Simulation summary

In₄NAs₃ [R3m] / LAK / calculated band-gap energy 0.00 eV
Mo3ReS5Se3 [P3m1], +1.6% biaxial strain in the (0001) plane / PBE (remark: doubtful) / DOS within ~0.4 eV of E_F 0.240 states/eV per atom / near-E_F spin polarization 15.89 %